DFT results

PBE run on trigonal Bi3 Ge1 Sb1 Te7 [P3m1, no. 156], external pressure of 4 GPa finished: theoretical electronic band gap = 0.19 eV